Simulation summary

Q: What does r2SCAN+D3(BJ) give for the (101̄1) surface plane of In (indium) in R3̄m (5.8 Å film)?
A: The E_vac − EF is 4.07 eV.
In the lab, In (tetragonal, In type, I4/mmm) shows a work function of 4.08 eV.

Q: What does PBE give for a (010)-oriented TaMo₄ surface in Fmmm (9.1 Å film)?
A: The E_vac − EF is 4.57 eV.

Q: What does PBE give for a two-dimensional structure of ZrSnSe₄ in P2/m (2 layers)?
A: The E_vac − EF is 5.77 eV.

Q: What does revPBE give for the (111) surface plane of Mn (manganese metal) in Fm3̄m (18.2 Å film) (remark: doubtful)?
A: The E_vac − EF is 4.92 eV.
In the lab, Mn (I-43m) shows a work function of 3.83 eV (average of many determinations).

Q: What does LDA give for a (110)-oriented rock-salt titanium mononitride surface (6.0 Å film)?
A: The E_vac − EF is 3.67 eV.
In the lab, TiN (Fm-3m) shows a work function of 4.5 eV.

Q: What does PBEsol give for a (112̄0)-oriented NiAuCu₂In₂ surface in P3m1 (4.4 Å film)?
A: The E_vac − EF is 4.43 eV.

Q: What does PBE give for a (001)-oriented B20 cobalt monosilicide surface in P2₁3 (8.8 Å film)?
A: The E_vac − EF is 4.51 eV.
Experimentally, CoSi (P213) has a work function of 4.87 eV (polycrystal).

Task: estimate the PBEsol result for the (112̄0) surface plane of MnBi (manganese bismuth) in P6₃/mmc (8.3 Å film).
Answer: E_vac − EF 4.03 eV

Q: What does r2SCAN give for a (010)-oriented ordered Cd₀.₇₅Zn₀.₂₅O surface in C2/m (8.2 Å film)?
A: The E_vac − EF is 4.94 eV.

Task: estimate the PBE result for the (100) surface of HfZrSi2 in P21/m (15.9 Å film).
Answer: E_vac − EF 3.56 eV

Q: What does LDA give for Te_Se⁰ (site 3 of 5) in a sheet of Hf₂ZrSe₅Te (27-atom cell) (remark: doubtful)?
A: The E_vac − EF is 5.20 eV.

Q: What does LDA give for a (001)-oriented rutile vanadium dioxide surface in P4₂/mnm (5.4 Å film)?
A: The E_vac − EF is 5.33 eV.
In the lab, VO2 (P21/c) shows a work function of 4.81 eV.

Q: What does PBEsol give for a (100)-oriented Y₂Pd₂Pb surface in P4/mbm (11.6 Å film)?
A: The E_vac − EF is 3.13 eV.

Task: estimate the PBE result for a (010)-oriented ordered NiGe₀.₅Si₀.₅ surface in P2₁/m (5.1 Å film).
Answer: E_vac − EF 4.52 eV

Q: What does PBE give for a (112̄0)-oriented rhombohedral bismuth surface (9.2 Å film)?
A: The E_vac − EF is 4.07 eV.
In experiments on Bi (α-As type, R-3m), the work function is 4.3 eV.

Q: What does PBEsol give for a (001)-oriented MnFe₂Ni₃ surface in P2/m (18.2 Å film)?
A: The E_vac − EF is 5.01 eV.